[rVV10] CrGa2S4 (P-3m1): formation energy per atom = -0.72 eV/atom
[LDA] C10H10Br4 (P21/c): calculated energy gap = 2.71 eV
[r2SCAN] Pd3 Rh1 (Pmmn) (remark: doubtful: the run may have ended in a false, metastable or unconverged electronic or spin state): volume per atom = 14.7 Å^3/atom
[r²SCAN+rVV10] Fe3 In1 (Pm-3n), same cell size and shape as Fe3Cd: net magnetic moment μ = 1.97 μ_B/atom
[PET-OMat-S (machine-learned potential)] Co1 H6 K1 Zn1 (P312): volume per atom = 10.9 Å^3/atom
[PBEsol] Cl4 Li2 Mn1 (I-42m), up-up-down magnetic order: calculated energy gap = 2.75 eV
[HISS] Co3 Fe2 Pd4 (C2/m): net magnetic moment μ = 1.51 μ_B/atom
[PBEsol+SOC] Bi1 Fe1 Nb1 O6 Sr1 (R3): net magnetic moment μ = 0.40 μ_B/atom